Calculated properties

Task: estimate the PBE0-D3(BJ) result for the gas-phase reaction Hhfac → CF3C(OH)CHCO + CF3 (Hhfac: hexafluoroacetylacetone (enol), hfac: hexafluoroacetylacetonate) (remark: not checked against measurements).
Answer: Δ$_r$H(298 K) 357.9 kJ mol⁻¹ and entropy change on reaction at a temperature of 298 K and a pressure of 1 bar 213 J/(mol K)

Q: What does optB88-vdW//PBE0-D3(BJ) give for the gas-phase reaction Al(N(CH3)2)2(dmap) → AlH(N(CH3)2)(dmap) + CH3NCH2 (dmap: 1-dimethylamino-2-propoxide) (remark: not checked against measurements)?
A: The Δ$_r$H(298 K) is 150.8 kJ mol⁻¹.

Q: What does ωB97M(2)//PBE0-D3(BJ) give for the gas-phase reaction Ti(NHMe)(NMe2)3 → TiH(NMe2)3 + HN=CH2 (remark: not checked against measurements)?
A: The ΔH$_{rxn}$ at 298 K is 196.5 kJ mol⁻¹.

Task: estimate the ωB97M(2)//PBE0-D3(BJ) result for the gas-phase reaction SiH2Br2 → SiH2Br + Br (remark: not checked against measurements).
Answer: Δ$_r$H(298 K) 387.2 kJ mol⁻¹

Q: What does PBE0-D3(BJ) give for the gas-phase reaction SiH3Et → SiH2 + C2H6?
A: The ΔH$_{rxn}$ at 298 K is 232.0 kJ mol⁻¹ and the reaction entropy at a temperature of 298 K and a pressure of 1 bar is 137 J/(mol K).

Task: estimate the ωB97M(2)//PBE0-D3(BJ) result for the gas-phase reaction InEt2(hmds) + NH3 → InEt(NH2)(hmds) + C2H6 (hmds: bis(trimethylsilyl)amido) (remark: not checked against measurements).
Answer: ΔH$_{rxn}$ at 298 K -40.3 kJ mol⁻¹

Q: What does RPBE//PBE0-D3(BJ) give for the gas-phase reaction CoI2 → Co + I2 (remark: not checked against measurements; spin-orbit coupling is treated only roughly)?
A: The Δ$_r$H(298 K) is 374.2 kJ mol⁻¹.

Task: estimate the ωB97M-V//PBE0-D3(BJ) result for the gas-phase reaction BiH2I → BiH + HI (remark: not checked against measurements; spin-orbit coupling is treated only roughly).
Answer: ΔH$_{rxn}$ at 298 K 102.6 kJ mol⁻¹, Gibbs energy change on reaction at 298 K and 1 bar 69 kJ mol⁻¹, Gibbs energy change on reaction at 500 K and 1 bar 46 kJ mol⁻¹ and Gibbs energy change on reaction at 700 K and 1 bar 23 kJ mol⁻¹

Task: estimate the ωB97M-V//PBE0-D3(BJ) result for the gas-phase reaction Pt(CH3)3Cp → Pt(CH3)Cp + C2H6 (remark: not checked against measurements; a ground state's spin is unsure).
Answer: Δ$_r$H(298 K) 93.9 kJ mol⁻¹

Task: estimate the CCSD(T)//PBE0-D3(BJ) result for the gas-phase reaction ZnMe2 + H2O → ZnMe(OH) + CH4 (remark: not checked against measurements).
Answer: ΔH$_{rxn}$ at 298 K -61.3 kJ mol⁻¹

Q: What does ωB97M(2)//PBE0-D3(BJ) give for the gas-phase reaction Al(N(CH3)2)2(CH3O) → Al(N(CH3)2)(CH3O) + N(CH3)2 (remark: not checked against measurements)?
A: The Δ$_r$H(298 K) is 381.6 kJ mol⁻¹.

Task: estimate the CCSD(T)//PBE0-D3(BJ) result for the gas-phase reaction Al(EtCp)I2 → Al(EtCp)I + I (remark: not checked against measurements).
Answer: Δ$_r$H(298 K) 314.8 kJ mol⁻¹